Computed values

According to PET-OMat-S (machine-learned potential), RuSi (space group F-43m) has a mean atomic volume of 18.8 Å^3/atom.
According to DFT-PBEsol, Nb2C (space group P-3m1) (under 6 GPa) has a mean atomic volume of 13.5 Å^3/atom.